Calculated properties

With MEAM (force field), we obtain for Al(i)^{0} in hexagonal close-packed aluminum (48-atom cell, from the pure elements) a defect formation energy of 2.30 eV.